Calculated properties

Crystal; Symmetry; Case; Functional; κL along the c axis at 300 K from the phonon BTE with PBEsol [W/m·K]; experiment
SrTa2O6 (strontium metatantalate); Pnma; temperature: 300; DFT (PBEsol); 3.41; -
La2MgGeO6; R-3; temperature: 300; DFT (PBEsol); 2.52; -
antifluorite magnesium silicide; -; temperature: 300; DFT (PBEsol); 10.60; thermal conductivity 7.9 W/(m K) (antifluorite, lattice part)
triclinic W2La2O9; -; temperature: 300; DFT (PBEsol); 1.89; -